DFT results

Cr3Ni in Cmmm
functional: r²SCAN
volumetric mass density: 8.047 g/cm^3
mean nearest-neighbor separation: 2.414 Å
lattice constant a: 2.906 Å
unit cell dimension b: 3.854 Å
c: 7.910 Å
average Ni-site bond length (14 nearest neighbors): 2.581 Å